Computed values

crystal, case, method, remark, result
a-SiO2 (4.1 OH/nm²), "C atom (bonded to 3 H and Al) of intact adsorbed AlMeCl2, adsorption density 0.69 nm⁻²", PBEsol ΔSCF on r2SCAN+rVV10 geometries, "not checked against measurements; one small patch, and a learned potential made the glass; the surface is metastable, as it has a lower form", core-level C 1s binding-energy shift (relative to C bonded to 3 H and Al in gaseous AlMeCl2) -1.34 eV
a-HfO2 (6.7 OH/nm²), "C atom (bonded to 3 H and C) of intact adsorbed EtOH, adsorption density 0.84 nm⁻²", r2SCAN ΔSCF on r2SCAN+rVV10 geometries, "not checked against measurements; one small patch, and a learned potential made the glass", core-level C 1s binding-energy shift (relative to C bonded to 3 H and C in gaseous EtOH) -1.03 eV; initial-state part of the C 1s shift (relative to C bonded to 3 H and C in gaseous EtOH) 0.21 eV; final-state (screening) part of the C 1s shift (relative to C bonded to 3 H and C in gaseous EtOH) -1.24 eV
bare Ru(0001) slab, "C atom (in C6H7; bonded to H and 2 C, and to Ru of the surface; one of 4 alike) of reacted Pt(MeCp)Me3 (split into C2H6Pt (on Ru), C6H7 (on Ru) and CH3 (on Ru)), adsorption density 0.99 nm⁻²", r2SCAN ΔSCF on r2SCAN+rVV10 geometries, not checked against measurements; other products may be lower, "core-level C 1s binding-energy shift (relative to C bonded to H, 2 C and Pt in gaseous Pt(MeCp)Me3, 1.41, 1.43 and 2.33 Å from its heavy neighbours, after adding the adsorbate-free surface's work function) -1.14 eV; initial-state part of the C 1s shift (relative to C bonded to H, 2 C and Pt in gaseous Pt(MeCp)Me3, 1.41, 1.43 and 2.33 Å from its heavy neighbours, after adding the adsorbate-free surface's work function) 1.25 eV; final-state (screening) part of the C 1s shift (relative to C bonded to H, 2 C and Pt in gaseous Pt(MeCp)Me3, 1.41, 1.43 and 2.33 Å from its heavy neighbours, after adding the adsorbate-free surface's work function) -2.39 eV"
bare Mo(110) slab, "C atom (bonded to 3 H and N; one of 3 alike) of intact adsorbed NMe3, adsorption density 0.89 nm⁻²", PBEsol ΔSCF on r2SCAN+rVV10 geometries, not checked against measurements, "core-level C 1s binding-energy shift (relative to C bonded to 3 H and N in gaseous NMe3, after adding the adsorbate-free surface's work function) -0.85 eV"
"Ir(111), with a quarter layer of O in fcc hollows (2×2)", "C atom (bonded to 3 H and C) of intact adsorbed acetic acid, coverage 0.98 per nm²", PBEsol ΔSCF on r2SCAN+rVV10 geometries, "not checked against measurements; at best metastable, as a reacted form is lower; the hole is probably overscreened in this small cell", vacuum-referenced C 1s binding-energy shift (work function of the adsorbate-free surface added) vs. gas-phase AcOH (C bonded to 3 H and C) -0.42 eV
"silicon (100) surface (2×1) whose dimers each carry one hydrogen atom and one OH group, with all the groups on the same side of the row", "C atom (in C6H10; bonded to 3 H and C; one of 2 alike) of reacted 3-hexyne (inserted into a surface Si-Si bond), adsorption density 0.85 nm⁻²", HSE06 ΔSCF on r2SCAN+rVV10 geometries, not checked against measurements; other products may be lower, core-level C 1s binding-energy shift (relative to C bonded to 3 H and C in gaseous hexyne) -1.18 eV
bare α-Al2O3 (0001) substrate, "C atom (in CHO2; bonded to H and 2 O) of reacted HCOOH (split into CHO2 (on Al) and H (on O)), adsorption density 0.73 nm⁻²", HSE06 ΔSCF on r2SCAN+rVV10 geometries, "not checked against measurements; other products may be lower; less sure, as electrons probably drifted into a level that the hole pulls down", C 1s core-level shift relative to C bonded to H and 2 O in gas-phase HCOOH -2.15 eV